orthorhombic TiCu5Ag3 (space group Imm2) was studied in PBEsol (remark: doubtful: the cell and its end members may not have kept one structure), where its enthalpy of mixing ΔH_mix from the I4/mmm end members TiCu8 and TiAg8 equals 74.98 meV per atom.